compound  space group  case  method  remark  result
vacuum-separated ZrO₂ (111) slab containing 8 cation planes and constructed from the non-centrosymmetric orthorhombic structure (space group Pca2_1)  -  P along c, 1 F⁻ adsorbed on the P+ surface and 1 F substituting for O on the P− surface per 46 Å²  r²SCAN+rVV10  not checked against measurements  average M–O_4c bond length on the negative polar face 2.19 Å; average Bader charge of 4-fold cation-coordinated oxygen at the negatively polarized surface -1.34 e
CCHCH(O)CCC* → CCCCHO* + CHC* on Ru(101̄1)  -  -  optB88-vdW//rev-vdW-DF2  the same calculation in rev-vdW-DF2 missed its lab check  activation energy from the adsorbed reactant 0.70 eV
hydrogen-passivated Si(100)-2×1 surface with a single H on every dimer atom  -  C atom (in C13H17HfO; bonded to 3 H and O) of the adsorbed product of the step Si-H* + Hf(MeCp)2Me(OMe) → Si-Hf(MeCp)2(OMe)* + CH4, at a coverage of 0.85/nm²  r²SCAN ΔSCF on r²SCAN+rVV10 geometries  not checked against measurements; the product may have lower forms  core-level C 1s binding-energy shift (relative to C bonded to 3 H and O in gaseous Hf(MeCp)2Me(OMe)) -0.36 eV; initial-state part of the C 1s shift (relative to C bonded to 3 H and O in gaseous Hf(MeCp)2Me(OMe)) 0.90 eV; final-state (screening) part of the C 1s shift (relative to C bonded to 3 H and O in gaseous Hf(MeCp)2Me(OMe)) -1.26 eV
(CH3)3CNH2 adsorbed on Rh(111)  -  -  r²SCAN+rVV10//rev-vdW-DF2  the same calculation in rev-vdW-DF2 missed its lab check on binding energies; the slab's lower magnetic state isn't used  adsorption free energy in the harmonic approximation at 200 °C and 10 Pa -0.37 eV; adsorption free energy in the harmonic approximation at 300 °C and 10 Pa -0.11 eV; adsorption free energy in the harmonic approximation at 400 °C and 10 Pa 0.15 eV
one adsorbed Mg atom on an Co(0001) substrate  -  -  RPBE  -  shortest interatomic distance to Co at the top of the lowest hopping barrier 2.54 Å; saddle-point height over the outermost atom of the clean surface, lowest-energy hopping path 2.15 Å; Bader charge at the transition state for the most favourable hop 1.02 e; adatom local spin magnetic moment, magnitude, by Hirshfeld analysis at the saddle of the minimum-barrier hop 0.02 μ_B
SrNiGe2  Cmcm  r2SCAN structure, axes c < a < b  DFT-PBEsol  -  specific Sharvin conductance, (111) plane 0.626 ×10¹⁵ S/m²
gaseous WCl4(NHMe)  -  name: tetrachloro(methylamido)tungsten  ωB97M-V//ωB97X-D3(BJ)  not checked against measurements  AIE 8.35 eV
OH-covered monoclinic HfO₂(1̄11) (2.3 terminal OH nm⁻², 2.3 bridging OH nm⁻²)  -  band of the O-H stretch of OH bonded to two Hf (one mode per cell) at the reacting site before the step O-H* + O-HfCl3* → (O)2HfCl2* + HCl (earlier: HfCl4 binds at O-H and loses Cl as HCl), 1.3 nm² per periodic cell  r²SCAN+rVV10  not checked against measurements  infrared intensity I_⊥ (per cell, field perpendicular to the surface plane) 1.9 km/mol